First-principles data

At the DFT (PBEsol) level, neutral Zr on the Hf site (next to 5 S and 1 Se) in a sheet of Hf2ZrS3Se3 (27-atom simulation cell) shows a thickness between the outermost atoms of 3.201 Å, an average displacement of first-nearest-neighbor atoms away from the defect site of 0.021 Å and a greatest distance moved by any host atom of 0.026 Å.
According to DFT-LDA, Ta substituting for vanadium in a sheet of VTeSe (doped with 14.3% tantalum) has a thickness between the outermost atoms of 3.365 Å, a mean distance between the dopant and its 6 nearest neighbours of 2.646 Å and a per-atom area change ΔA/A_0 of 1.359 %.
According to DFT (PBEsol), C substituting for N (site 2 of 2) in a sheet of ScNbN2Br2 (doped with 25% carbon) has a thickness between the outermost atoms of 5.775 Å, a mean distance between the dopant and its 4 nearest neighbours of 2.160 Å and a per-atom area change ΔA/A_0 of 0.938 %.
According to DFT (PBEsol), the neutral Ge vacancy (next to 2 S and 1 Se) in a sheet of ordered GeS0.5Se0.5 (36-atom simulation cell) has a thickness between the outermost atoms of 2.662 Å, an average displacement of first-nearest-neighbor atoms away from the defect site of 0.211 Å and a greatest distance moved by any host atom of 0.298 Å.
At the DFT-LDA level, Li substituting for Fe in a sheet of FeS (doped with 12.5% lithium) shows a thickness between the outermost atoms of 2.435 Å, a mean distance between the dopant and its 4 nearest neighbours of 2.221 Å and a per-atom area change ΔA/A_0 of 0.724 %.
At the DFT (PBE) level, Sb substituting for Ta in a sheet of TaWSe4 (doped with 12.5% antimony) shows a thickness between the outermost atoms of 3.444 Å, a mean distance between the dopant and its 6 nearest neighbours of 2.741 Å and a per-atom area change ΔA/A_0 of 1.137 %.
At the DFT (PBEsol) level, As substituting for Te (6-fold site) in a sheet of Sb2SeTe2 (doped with 25% arsenic) shows a thickness between the outermost atoms of 7.156 Å, a mean distance between the dopant and its 6 nearest neighbours of 2.959 Å and a per-atom area change ΔA/A_0 of -3.315 %.
According to PBE+D3(BJ), a sheet of Hf2P3I3 (Pm) (2 layers) has a thickness between the outermost atoms of 15.68 Å.
At the DFT (PBEsol) level, the neutral Te vacancy (next to 3 Bi, 1 In and 2 Sb) in a sheet of Bi2InSbTe6 (20-atom simulation cell) shows a thickness between the outermost atoms of 7.330 Å, an average displacement of first-nearest-neighbor atoms away from the defect site of -0.116 Å and a greatest distance moved by any host atom of 0.401 Å.
At the DFT (PBEsol) level, the neutral O vacancy in a sheet of H2MnO2 (35-atom simulation cell) (remark: not the ground state) shows a thickness between the outermost atoms of 4.097 Å, an average displacement of first-nearest-neighbor atoms away from the defect site of -1.206 Å and a greatest distance moved by any host atom of 1.206 Å.
According to DFT (PBE), Y substituting for Ta in a sheet of TaSe2 (doped with 25% yttrium) has a thickness between the outermost atoms of 3.460 Å, a mean distance between the dopant and its 6 nearest neighbours of 2.797 Å and a per-atom area change ΔA/A_0 of 7.122 %.
At the DFT (PBE) level, neutral Ge on the S site in a sheet of GeS2 (36-atom simulation cell) shows a thickness between the outermost atoms of 3.373 Å, an average displacement of first-nearest-neighbor atoms away from the defect site of -0.016 Å and a greatest distance moved by any host atom of 0.506 Å.
According to DFT (PBEsol), neutral Bi on the Te site (next to 3 Bi) in a sheet of GeBiSbTe4 (28-atom simulation cell) has a thickness between the outermost atoms of 11.24 Å, an average displacement of first-nearest-neighbor atoms away from the defect site of -0.103 Å and a greatest distance moved by any host atom of 0.114 Å.
According to r2SCAN meta-GGA, neutral Bi on the Sb site in a sheet of SnBiSbS4 (28-atom simulation cell) has a thickness between the outermost atoms of 10.04 Å, an average displacement of first-nearest-neighbor atoms away from the defect site of 0.043 Å and a greatest distance moved by any host atom of 0.247 Å.
According to DFT-LDA, the neutral W vacancy in a sheet of TaWS4 (36-atom simulation cell) has a thickness between the outermost atoms of 3.401 Å, an average displacement of first-nearest-neighbor atoms away from the defect site of 0.016 Å and a greatest distance moved by any host atom of 0.220 Å.
According to PBE+D3(BJ), a two-dimensional (2D) nanosheet of MgAl2H8 (P-3m1, trigonal) (3 monolayers) has a thickness between the outermost atoms of 18.27 Å and a mean interlayer d-spacing of 5.739 Å.
At the r2SCAN+D3(BJ) level, a two-dimensional (2D) nanosheet of SnF4 (I4/mmm, tetragonal) (2 monolayers) (remark: doubtful) shows a thickness between the outermost atoms of 7.650 Å and a mean interlayer d-spacing of 3.893 Å.
According to r2SCAN meta-GGA, the neutral Ir vacancy in a sheet of IrO2 (36-atom simulation cell) has a thickness between the outermost atoms of 2.076 Å, an average displacement of first-nearest-neighbor atoms away from the defect site of 0.367 Å and a greatest distance moved by any host atom of 0.369 Å.
According to DFT (PBEsol), the neutral Se vacancy in a sheet of InGaSeTe (36-atom simulation cell) has a thickness between the outermost atoms of 5.508 Å, an average displacement of first-nearest-neighbor atoms away from the defect site of -0.160 Å and a greatest distance moved by any host atom of 0.259 Å.
According to rev-vdW-DF2, the neutral Se vacancy (site 2 of 4) in a sheet of GeSb2Se4 (28-atom simulation cell) has a thickness between the outermost atoms of 10.48 Å, an average displacement of first-nearest-neighbor atoms away from the defect site of -0.107 Å and a greatest distance moved by any host atom of 0.152 Å.
According to DFT (PBEsol), the neutral Se vacancy in a sheet of GeSb2SeTe3 (28-atom simulation cell) has a thickness between the outermost atoms of 10.57 Å, an average displacement of first-nearest-neighbor atoms away from the defect site of -0.066 Å and a greatest distance moved by any host atom of 0.192 Å.
According to r2SCAN meta-GGA, Pb substituting for Ga in a sheet of ordered Al0.5Ga0.5Te (doped with 12.5% lead) has a thickness between the outermost atoms of 3.929 Å, a mean distance between the dopant and its 4 nearest neighbours of 3.002 Å and a per-atom area change ΔA/A_0 of 1.830 %.
At the DFT (PBEsol) level, a (10-10) film of NiTe2 (about 10 Å thick) (remark: doubtful) shows a thickness between the outermost atoms of 8.600 Å.
At the r2SCAN+D3(BJ) level, a two-dimensional (2D) nanosheet of α-HgI2 (2 monolayers) (remark: doubtful) shows a thickness between the outermost atoms of 9.933 Å.
According to r2SCAN meta-GGA, Bi substituting for Nb in a sheet of NbWSe4 (25% Bi) has a thickness between the outermost atoms of 3.460 Å, a mean distance between the dopant and its 6 nearest neighbours of 2.832 Å and a per-atom area change ΔA/A_0 of 3.647 %.
According to DFT (PBE), a neutral Al vacancy in a sheet of AlN (32-atom cell) has a thickness between the outermost atoms of 0.000 Å, an average displacement of first-nearest-neighbor atoms away from the defect site of 0.105 Å and a greatest distance moved by any host atom of 0.105 Å.
At the DFT (PBE) level, a neutral P vacancy (site 3 of 3) in a sheet of GeP (36-atom cell) shows a thickness between the outermost atoms of 5.037 Å, an average displacement of first-nearest-neighbor atoms away from the defect site of -0.153 Å and a greatest distance moved by any host atom of 0.302 Å.
At the r2SCAN meta-GGA level, the neutral Te vacancy in a sheet of ordered AlTe0.5Se0.5 (36-atom simulation cell) shows a thickness between the outermost atoms of 5.322 Å, an average displacement of first-nearest-neighbor atoms away from the defect site of -0.373 Å and a greatest distance moved by any host atom of 0.465 Å.
According to DFT-LDA, Re substituting for Mo in a sheet of MoTe2 (doped with 25% rhenium) has a thickness between the outermost atoms of 3.892 Å, a mean distance between the dopant and its 6 nearest neighbours of 2.650 Å and a per-atom area change ΔA/A_0 of -0.989 %.
According to DFT (PBE), N substituting for C in a sheet of C (12.5% N) has a thickness between the outermost atoms of 0.000 Å, a mean distance between the dopant and its 3 nearest neighbours of 1.413 Å and a per-atom area change ΔA/A_0 of -1.513 %.
At the DFT-LDA level, a neutral S vacancy (next to 2 Nb and 1 W) in a sheet of NbWS4 (36-atom cell) shows a thickness between the outermost atoms of 3.187 Å, an average displacement of first-nearest-neighbor atoms away from the defect site of 0.000 Å and a greatest distance moved by any host atom of 0.090 Å.
At the r2SCAN+D3(BJ) level, a two-dimensional (2D) nanosheet of β-H2CdO2 (layer number N = 1) shows a thickness between the outermost atoms of 4.148 Å and a lattice parameter a of 3.509 Å.